DFT results

single NH3 molecule on freestanding graphene with a pore formed by removing two fused rings (ten carbons) and capping each of the 8 edge atoms with one H, at the maximum of the minimum-energy path through the sheet by r2SCAN+rVV10 => distance of its centre of mass from the sheet's mid-plane 0.07 Å, lateral distance of its centre of mass from the defect's centre 0.24 Å, acute angle between the line from the molecule's N to the mean of its H and the sheet's normal 77 degrees, Bader charge of the molecule 0.02 e, shortest distance from the molecule's H to the sheet's H 1.71 Å, shortest distance from the molecule's N to the sheet's H 2.33 Å